cadmium zinc telluride (CdZn2Te3) in Cc, Hg incorporated on the Cd sublattice, 1/6 substitution; r2SCAN; substitution energy E_sub 0.7 eV
gamma-Ba4Ta2O9 in P63/m, S incorporated on the O sublattice (5-fold site), 1/18 substitution; MACE-MPA-0 (machine-learned potential); substitution energy E_sub 3.2 eV
LaAu5Ga2Sn intermetallic in P4/mmm, Zn incorporated on the Ga sublattice, 1/8 substitution; r2SCAN+SOC; substitution energy E_sub 0.3 eV
indium telluride (In2Te5) in P1, C incorporated on the In sublattice (site 2 of 2), 1/8 substitution; MACE-MPA-0+D3(BJ) (machine-learned potential) (remark: doubtful); substitution energy E_sub 4.4 eV
MnAl12 intermetallic in Im-3, Cd incorporated on the Al sublattice, 1/24 substitution; r2SCAN; substitution energy E_sub 0.8 eV
zircon ScVO4, Y incorporated on the vanadium sublattice, 1/6 substitution; HSE06; substitution energy E_sub 3.1 eV
CsRbCd2P2 in P-3m1, Ge substituting for P, 1 in 8; SevenNet-l3i5+D3(BJ) (machine-learned potential); substitution energy E_sub 1.0 eV
BaPbSn2O6 in Pmm2, Sr substituting for Ba, 1 in 4; vdW-DF2 (remark: doubtful: it includes the strain energy of another functional's geometry); substitution energy E_sub 0.0 eV
SnSi6CGe6 in Cm, P incorporated on the Ge sublattice (site 6 of 6), 1/18 substitution; PET-OMat-S (machine-learned potential); substitution energy E_sub -0.4 eV
magnesium zirconium nitride (MgZr4N5) in I4/m, C incorporated on the N sublattice (next to 2 Mg and 4 Zr), 1/15 substitution; r2SCAN; substitution energy E_sub 2.3 eV
MnHfF6 in Fm-3m, Ta substituting for Hf, 1 in 4; r2SCAN+rVV10 (remark: doubtful: the run may have ended in a false, metastable or unconverged electronic or spin state); substitution energy E_sub 4.6 eV
Ba2GeTe2F2 in P-4m2, As incorporated on the Te sublattice, 1/8 substitution; PBEsol; substitution energy E_sub 1.2 eV
ZrI2Cl in Amm2, Te substituting for I (site 2 of 3), 1 in 16; vdW-DF2; substitution energy E_sub 0.5 eV
tantalum tungsten vanadium sulfide (TaWV2S8) in P-6m2, N incorporated on the S sublattice (site 4 of 4), 1/24 substitution; HSE06+D3(BJ) (remark: doubtful: the run may have ended in a false, metastable or unconverged electronic or spin state); substitution energy E_sub 2.5 eV
ZrGeSSe3 in Cmc21, Y incorporated on the Zr sublattice, 1/6 substitution; MACE-MPA-0+D3(BJ) (machine-learned potential); substitution energy E_sub -0.2 eV
ZrPdAg intermetallic in P4/nmm, vanadium incorporated on the Zr sublattice, 1/8 substitution; PBEsol; substitution energy E_sub 1.1 eV